{"formula": "Hg2Zn3Se3Te2", "sg": "Cm", "case": "(010) surface, 8.5 Å film", "xc": "PBEsol", "electron affinity [eV]": 4.1}